With r2SCAN+rVV10, we obtain for monoclinic InTaO4(010) deposited on orthorhombic KO(111) an ideal work of separation of 0.554 J/m², a shortest nearest-neighbor distance across the interface of 2.14 angstrom and an interface dipole potential of 1.83 eV.

Calculations on fcc Cu(111) deposited on rhombohedral NiS(11-20) with r2SCAN+rVV10 yield an ideal work of separation of 1.98 J/m² and a shortest nearest-neighbor distance across the interface of 2.29 angstrom.

Calculations on a cubic HoTe(100)/monoclinic Bi2Se3O10(110) stack with r2SCAN+rVV10 with HSE06 band edges (remark: this method failed a lab check: a barrier's change between two metals on one substrate; 4f levels left out) yield a φ_Bn of 0.884 eV and a φ_Bp of 3.81 eV.

Calculations on cubic Li2S(111)/cubic Si(111) with r2SCAN+rVV10 with HSE06 band edges yield a VBO (Li2S − Si) of -0.929 eV and a CBO (Li2S − Si) of 2.28 eV.

With r2SCAN, we obtain for HfGe2/AlAs(110) a specific interface energy γ_i of 0.853 J/m².

With r2SCAN+rVV10, we obtain for Fm-3m SrF2(111) on C2/c SrAl4O7(100) an ideal work of separation of 0.795 J/m², a shortest nearest-neighbor distance across the interface of 1.80 angstrom and an interface dipole potential of -0.140 eV.

Calculations on Fm-3m HfN(100) on Pm-3m RbCaF3(100) with r2SCAN+rVV10 with HSE06 band edges (remark: this method failed a lab check: a barrier's change between two metals on one substrate) yield a φ_Bn of 0.307 eV and a φ_Bp of 8.41 eV.

Calculations on fcc Al(100) deposited on rhombohedral NdAlO3(01-12), coincidence cell 3 with r2SCAN+rVV10 yield a shortest nearest-neighbor distance across the interface of 1.75 angstrom and an interface dipole potential of 2.33 eV.

Calculations on rhombohedral Sb2Te3(0001)/monoclinic LuTaO4(010) with r2SCAN+rVV10 with HSE06 band edges yield a VBO (Sb2Te3 − LuTaO4) of 3.87 eV and a CBO (Sb2Te3 − LuTaO4) of -1.62 eV.

With r2SCAN+rVV10, we obtain for Fm-3m Ir2P(100) on P4/nmm WO3(001) a shortest nearest-neighbor distance across the interface of 1.99 angstrom and an interface dipole potential of -1.30 eV.

With r2SCAN+rVV10, we obtain for Fm-3m Au(111) on Pm-3m K3AuO(110) a shortest nearest-neighbor distance across the interface of 3.16 angstrom and an interface dipole potential of 3.23 eV.

With r2SCAN+rVV10, we obtain for orthorhombic NiGe(101) deposited on anti-Ruddlesden-Popper Ca4P2O(001), coincidence cell 2 (remark: this method failed a lab check: work of separation) an ideal work of separation of 1.34 J/m².

With r2SCAN+rVV10, we obtain for orthorhombic Cs2Se3(110) deposited on tetragonal CuInSe2(101) an ideal work of separation of 0.490 J/m², a shortest nearest-neighbor distance across the interface of 2.59 angstrom and an interface dipole potential of -1.64 eV.

With r2SCAN+rVV10, we obtain for tetragonal ZrO2(100) deposited on rhombohedral Cs2O(0001), coincidence cell 2 an ideal work of separation of 1.18 J/m², a shortest nearest-neighbor distance across the interface of 1.99 angstrom and an interface dipole potential of 4.16 eV.

Calculations on fcc Ag(111) deposited on fcc Pd(111) with r2SCAN+rVV10 yield an ideal work of separation of 2.98 J/m², a shortest nearest-neighbor distance across the interface of 2.62 angstrom and an interfacial contact potential of -0.812 eV.

Calculations on In2Nb2O7 (P1) with r2SCAN yield a formation energy of -2.23 eV per atom.